crystal  functional  remark  result
gas-phase reaction [AlMe2I]2 → 2 AlMe2I  CCSD(T)//PBE0-D3(BJ)  -  dissociation enthalpy at 298 K 112.6 kJ/mol
gas-phase reaction [BMe2(vinyl)]2 → 2 BMe2(vinyl)  PBE0-D3(BJ)  not checked against measurements; the dimer is a loose pair  dissociation enthalpy at 298 K 13.8 kJ/mol; reaction entropy at 298 K and 1 bar 158 J/(mol K)
gas-phase reaction [V(NH2)4]2 → 2 V(NH2)4  ωB97M-V//PBE0-D3(BJ)  not checked against measurements; spin-contaminated; a ground state's spin is unsure  dissociation enthalpy at 298 K 73.7 kJ/mol; Gibbs energy of reaction at 298 K and 1 bar 14 kJ/mol; Gibbs energy of reaction at 500 K and 1 bar -29 kJ/mol; Gibbs energy of reaction at 700 K and 1 bar -72 kJ/mol
the gas-phase reaction [ZnH(OiPr)]2 → 2 ZnH(OiPr)  ωB97M(2)//PBE0-D3(BJ)  not checked against measurements  dissociation enthalpy at 298 K 169.8 kJ/mol
gas-phase reaction [YF3]2 → 2 YF3  ωB97M-V//PBE0-D3(BJ)  not checked against measurements  dissociation enthalpy at 298 K 252.9 kJ/mol; Gibbs energy of reaction at 298 K and 1 bar 202 kJ/mol; Gibbs energy of reaction at 500 K and 1 bar 166 kJ/mol; Gibbs energy of reaction at 700 K and 1 bar 131 kJ/mol
gas-phase reaction [GaEtCl2]2 → 2 GaEtCl2  ωB97M(2)//PBE0-D3(BJ)  -  dissociation enthalpy at 298 K 107.6 kJ/mol
gas-phase reaction [Mg(NHMe)2]2 → 2 Mg(NHMe)2  PBE0-D3(BJ)  not checked against measurements  dissociation enthalpy at 298 K 259.2 kJ/mol; reaction entropy at 298 K and 1 bar 194 J/(mol K)
gas-phase reaction Co2Cl4 → 2 CoCl2  r2SCAN-D4//PBE0-D3(BJ)  not checked against measurements; a ground state's spin is unsure  dissociation enthalpy at 298 K 126.3 kJ/mol
gas-phase reaction [InCl3]2 → 2 InCl3  ωB97M-V//PBE0-D3(BJ)  -  dissociation enthalpy at 298 K 124.3 kJ/mol; Gibbs energy of reaction at 298 K and 1 bar 74 kJ/mol; Gibbs energy of reaction at 500 K and 1 bar 38 kJ/mol; Gibbs energy of reaction at 700 K and 1 bar 1 kJ/mol
gas-phase reaction [BCl2(NH2)]2 → 2 BCl2(NH2)  CCSD(T)//PBE0-D3(BJ)  not checked against measurements  dissociation enthalpy at 298 K 69.6 kJ/mol
gas-phase reaction [InMe]2 → 2 InMe  ωB97M-V//PBE0-D3(BJ)  -  dissociation enthalpy at 298 K 24.2 kJ/mol; Gibbs energy of reaction at 298 K and 1 bar -11 kJ/mol; Gibbs energy of reaction at 500 K and 1 bar -39 kJ/mol; Gibbs energy of reaction at 700 K and 1 bar -68 kJ/mol
gas-phase reaction [AlMe2(vinyl)]2 → 2 AlMe2(vinyl)  CCSD(T)//PBE0-D3(BJ)  not checked against measurements  dissociation enthalpy at 298 K 112.6 kJ/mol
gas-phase reaction Mo2Br8 → 2 MoBr4  r2SCAN-D4//PBE0-D3(BJ)  not checked against measurements; a ground state's spin is unsure  dissociation enthalpy at 298 K 29.1 kJ/mol
gas-phase reaction [Re(CO)5]2 → 2 Re(CO)5  r2SCAN-D4//PBE0-D3(BJ)  not checked against measurements; the dimer is a loose pair  dissociation enthalpy at 298 K 216.7 kJ/mol
gas-phase reaction [InH2F]2 → 2 InH2F  ωB97M(2)//PBE0-D3(BJ)  not checked against measurements  dissociation enthalpy at 298 K 194.3 kJ/mol
gas-phase reaction [MoEt5]2 → 2 MoEt5  ωB97M-V//PBE0-D3(BJ)  not checked against measurements; a ground state's spin is unsure; the dimer is a loose pair  dissociation enthalpy at 298 K 25.2 kJ/mol; Gibbs energy of reaction at 298 K and 1 bar -32 kJ/mol; Gibbs energy of reaction at 500 K and 1 bar -75 kJ/mol; Gibbs energy of reaction at 700 K and 1 bar -117 kJ/mol
the gas-phase reaction [Li(OiPr)]2 → 2 Li(OiPr)  CCSD(T)//PBE0-D3(BJ)  not checked against measurements  dissociation enthalpy at 298 K 240.6 kJ/mol
gas-phase reaction Nb2F10 → 2 NbF5  CCSD(T)//PBE0-D3(BJ)  not checked against measurements  dissociation enthalpy at 298 K 104.3 kJ/mol
gas-phase reaction [ZnCl(OiPr)]2 → 2 ZnCl(OiPr)  ωB97M-V//PBE0-D3(BJ)  not checked against measurements  dissociation enthalpy at 298 K 190.9 kJ/mol; Gibbs energy of reaction at 298 K and 1 bar 138 kJ/mol; Gibbs energy of reaction at 500 K and 1 bar 99 kJ/mol; Gibbs energy of reaction at 700 K and 1 bar 60 kJ/mol
the gas-phase reaction [Sc(OiPr)3]2 → 2 Sc(OiPr)3  ωB97M(2)//PBE0-D3(BJ)  not checked against measurements  dissociation enthalpy at 298 K 290.9 kJ/mol
gas-phase reaction [BeCl2]2 → 2 BeCl2  r2SCAN-D4//PBE0-D3(BJ)  not checked against measurements  dissociation enthalpy at 298 K 106.6 kJ/mol
gas-phase reaction [ZrPh4]2 → 2 ZrPh4  ωB97M(2)//PBE0-D3(BJ)  not checked against measurements  dissociation enthalpy at 298 K 117.3 kJ/mol
gas-phase reaction [AlH2I]2 → 2 AlH2I  PBE0-D3(BJ)  not checked against measurements  dissociation enthalpy at 298 K 133.3 kJ/mol; reaction entropy at 298 K and 1 bar 167 J/(mol K)
gas-phase reaction [AlMe2F]2 → 2 AlMe2F  CCSD(T)//PBE0-D3(BJ)  -  dissociation enthalpy at 298 K 186.5 kJ/mol